DFT results

r²SCAN predicts that In2Ag3Au4 [C2/m, monoclinic] has an a of 9.001 Å, a cell length b of 4.264 Å, a c of 8.840 Å, a density of 13.54 g/cm³, a mean distance to the closest neighbouring atom of 2.902 Å and an interaxial angle β in the conventional cell of 104.1 deg.

HSE gives the (0001) face of Zn4CuAu2 [R-3m, rhombohedral] (6.8 Å film) an electron work function of 3.82 eV.

r²SCAN gives phosphorus-site tellurium (8-fold site) in HgSr2P2 [Cmc21, orthorhombic] (1 in 12) (remark: doubtful) an energy of substitution of -0.21 eV.

GGA-PBEsol predicts that a neutral zirconium-on-scandium antisite (5-fold site) in ZrSc3Sb2 [P-4m2, tetragonal] (24-atom cell, from the pure elements) has a defect formation energy of 0.40 eV.

GGA-PBEsol gives La6GeSe5 [C2/m] an electronic density of states near the Fermi level (within about 0.4 eV) of 0.509 states/eV per atom.

r²SCAN predicts that nitrogen-site arsenic (2-fold site) in CaN6 [Fddd, orthorhombic] (1 in 36) has an energy of substitution of 3.21 eV.

HSE predicts that the (10-10) surface of ZrCrGe [P-62m] (5.8 Å film) (remark: doubtful) has an electron work function of 3.59 eV.

DD-PBE0 predicts that a neutral hydrogen interstitial in NaCsSe [P4/nmm, tetragonal] (24-atom cell) has a calculated maximum bandgap in the neighbourhood of the Fermi energy of 2.347 eV, a calculated HOMO-LUMO gap of 2.347 eV, a total magnetic moment per cell of 1 μB and a largest local magnetic moment (spin contribution) of 0.324 μB.

GGA-PBEsol predicts that a neutral vacancy on the manganese sublattice in CoMnNbHf [F-43m, cubic] (32-atom cell) has a mean radial shift ⟨Δr⟩ of the defect's first neighbours (negative if inward) of -0.048 Å and a maximum atomic displacement in the host lattice of 0.116 Å.

r2SCAN+D3(BJ)-ATM gives a neutral In vacancy (site 2 of 2) in MgIn2GeO6 [R3] (40-atom cell) a calculated maximum bandgap in the neighbourhood of the Fermi energy of 2.311 eV and a calculated HOMO-LUMO gap of 0.122 eV.

GGA-PBEsol gives GaPt12Mn3 [P4/mmm, tetragonal] a largest local magnetic moment (spin contribution) of 3.736 μB.

BEEF-vdW predicts that the (100) face of In3N2P [Imm2, orthorhombic] (5.6 Å film) has an ionization energy of 5.29 eV.